1. InGaZnO<sub>4</sub> (amorphous, low density, 4.75 g/cm³), O atom (bonded to 2 In and 1 Ga at 1.85 to 2.14 Å), quenched sample no. 1, free of defects: LAK on r2SCAN geometries (remark: such values missed their lab check; a learned potential made the glass) C_Q(¹⁷O) -4.38 MHz